kesterite SnZnCu$_{2}$Se$_{4}$, substitutional cobalt on the copper site (site 1 of 2), site fraction 1/8 by r2SCAN → lattice parameter a 5.720 Å, length of lattice vector c 11.38 Å, avg. dopant–NN distance (4 neighbors) 2.409 Å, volume change per atom 0.731 %